formula  symmetry  functional  remark  alloy formation enthalpy from the P2/c parent compounds LuTaO4 and AlTaO4 [meV/atom]
LuAlTa2O8  P2  SCAN  doubtful: it includes the strain energy of another functional's geometry  57.88